First-principles data

## orthorhombic antimony trioxide (Pccn, orthorhombic), +3% biaxial strain in the (001) plane
GGA-PBEsol results
remark: doubtful
E(ε) − E(0): 6.092 meV/atom

## Al (Fm-3m), +2% uniaxial strain along [111], other dimensions held
PET-OMAD-S (machine-learned potential) results
E(ε) − E(0): 2.623 meV/atom
uniaxial normal stress (compression negative): 2.481 GPa

## cubic lead silicide (PbSi) (F-43m, cubic)
PET-OMat-S (machine-learned potential) results
bulk elastic modulus: 40 GPa

## rhombohedral Hf2Zr2C3N (R-3m, rhombohedral), -3.6% biaxial strain in the (0001) plane, other dimensions held
GGA-PBE results
calculated VBM–CBM gap: 0.0 eV

## hexagonal mercury bismuth oxide (HgBiO2) (P63/mmc, hexagonal)
SevenNet-l3i5 (machine-learned potential) results
polycrystalline shear modulus in the Voigt-Reuss-Hill approximation: 18.12 GPa
polycrystalline Young's modulus (Hill): 50.50 GPa
stiffness matrix element C11: 101.8 GPa
stiffness matrix element C12: 54.23 GPa
stiffness matrix element C13: 60.33 GPa
stiffness matrix element C33: 186.4 GPa

## trigonal Y3Al2BN6 (P3m1, trigonal), on the lattice of In3Al2BN6
r²SCAN results
mean nearest-neighbor separation: 1.870 angstrom
⟨dNN⟩ (Y site, 4-fold coordination): 2.129 angstrom

## rhombohedral potassium sodium bromide (KNaBr3) (R-3c, rhombohedral)
PET-OMat-S (machine-learned potential) results
atomic volume: 34 A^3/atom

## zircon-type lutetium phosphate
PBE0+D3(BJ)-ATM results
calculated VBM–CBM gap: 8.5 eV
expt.: band gap 8.27 eV (approximate)